With PBE, we obtain for the (110) surface of cubic CoMn (Pm-3m) (9.9 Å thick layer) (remark: doubtful: it includes the strain energy of another functional's geometry) an E_surf of 2.5 J/m2.
With PBE, we obtain for the (001) surface of rock-salt cesium chloride (6.9 Å thick layer) (remark: doubtful: it includes the strain energy of another functional's geometry) an E_surf of 0.1 J/m2.
Calculations on the (110) surface of orthorhombic InGa2As3 (Cmc21) (8.0 Å thick layer) with PBE+D3(BJ) (remark: doubtful: it includes the strain energy of another functional's geometry) yield an E_surf of 0.6 J/m2.
With Stillinger-Weber (force field), we obtain for the (10-10) surface of wurtzite zinc selenide (14.0 Å thick layer) an E_surf of 0.8 J/m2. Measurements on ZnSe (F-43m) find a surface energy of 0.6 J/m² ((110) face, fracture energy, fracture experiments).
Calculations on the (010) surface of orthorhombic TiNbB2 (Amm2) (4.9 Å thick layer) with r²SCAN yield an E_surf of 3.7 J/m2.
With PET-OMAD-S (machine-learned potential), we obtain for the (100) surface of orthorhombic ordered In0.8Al0.2P (Imm2) (8.3 Å thick layer) an E_surf of 0.7 J/m2.
With PET-OMat-S (machine-learned potential), we obtain for the (11-20) surface of Ge4Si3C (R3m) (7.5 Å film) an E_surf of 0.6 J/m2.
With PBE, we obtain for the (110) surface of CsCl-type HfRu (9.1 Å thick layer) (remark: doubtful: it includes the strain energy of another functional's geometry) an E_surf of 2.3 J/m2.
Calculations on the (11-20) surface of trigonal ordered Ga0.5Al0.5N (P3m1) (4.7 Å thick layer) with revPBE (remark: doubtful: it includes the strain energy of another functional's geometry) yield an E_surf of 2.0 J/m2.
Calculations on the (100) surface of orthorhombic ordered Sn0.5Ge0.5O2 (Pmn21) (4.6 Å thick layer) with MACE-MPA-0 (machine-learned potential) yield an E_surf of 1.5 J/m2.
With PBEsol, we obtain for the (110) surface of Pt (Fm-3m) (4.2 Å film) an E_surf of 2.4 J/m2. When Pt (Fm-3m) is measured, the mean surface energy is 2.28 J/m² (polycrystal).
Calculations on the (001) surface of tetragonal PdAu2 (I4/mmm) (18.1 Å thick layer) with r²SCAN yield an E_surf of 1.2 J/m2.
With PET-MAD-S 1.6+D3(BJ) (machine-learned potential), we obtain for the (100) surface of orthorhombic Si2CN4 (Aea2) (5.5 Å thick layer) an E_surf of 1.5 J/m2.
With PW91, we obtain for the (100) surface of tetragonal bismuth oxyselenide (I4/mmm) (7.7 Å thick layer) (remark: doubtful: it includes the strain energy of another functional's geometry) an E_surf of 0.4 J/m2.
Calculations on the (111) surface of Cu3Au-type MnPt3 (11.3 Å thick layer) with MACE-MPA-0 (machine-learned potential) yield an E_surf of 1.7 J/m2.
Calculations on the (11-20) surface of trigonal Co2NiSi6 (P-3m1) (7.5 Å thick layer) with PBEsol yield an E_surf of 1.9 J/m2.
With PBEsol, we obtain for the (100) surface of orthorhombic NaBiSSe (Pmn21) (4.2 Å thick layer) (remark: doubtful: it includes the strain energy of another functional's geometry) an E_surf of 0.3 J/m2.
With PBEsol, we obtain for the (010) surface of Mg4CdO5 (Immm) (6.5 Å film) an E_surf of 0.8 J/m2.
Calculations on the (100) surface of Mn2Cu3 (C2/m) (7.3 Å film) with PBE (remark: doubtful: it includes the strain energy of another functional's geometry) yield an E_surf of 2.1 J/m2.
Calculations on the (0001) surface of Sc2O3 (P-3m1) (22.2 Å film) with LDA (remark: doubtful: it includes the strain energy of another functional's geometry) yield an E_surf of 0.9 J/m2.
With LDA, we obtain for the (100) surface of Al2O3 (Pbcn) (3.5 Å film) (remark: doubtful: it includes the strain energy of another functional's geometry) an E_surf of 1.8 J/m2. As measured, Al2O3 (phase not stated) has a mean surface energy of 0.905 J/m² (polycrystal).
Calculations on the (11-20) surface of trigonal ordered Sn0.25Si0.75C (P3m1) (8.0 Å thick layer) with LDA (remark: doubtful: it includes the strain energy of another functional's geometry) yield an E_surf of 2.5 J/m2.
Calculations on the (11-20) surface of Cd3SSeTe (P3m1) (6.5 Å film) with PBEsol yield an E_surf of 0.3 J/m2.
With PBE, we obtain for the (010) surface of monoclinic ordered Sc0.5In0.25Al0.25N (C2/m) (6.4 Å thick layer) an E_surf of 2.0 J/m2.